Calculated properties

Within TM, intermetallic Cu4AuSn (No. 5) is found to have a density of states within about 0.2 eV of the Fermi energy of 0.268 states/eV per atom. NbSSe5Ti2 (No. 156) was studied in rev-vdW-DF2, where its density of states within about 0.2 eV of the Fermi energy equals 0.455 states/eV per atom.